| compound | symmetry | functional | shear modulus [GPa] | elastic modulus [GPa] |
|---|---|---|---|---|
| ZrVW | Cmcm | PBE | 41 | 115 |